r²SCAN run on LaNiCuGa5 [Imm2] finished: lanthanum 5d occupation number per atom = 2.2, occupied La 5d band center relative to the Fermi level = -2.72 eV, lanthanum 4f occupation number per atom = 0.2, occupied La 4f band center relative to the Fermi level = -1.58 eV, nickel 3d occupation number per atom = 8.9, occupied Ni 3d band center relative to the Fermi level = -2.30 eV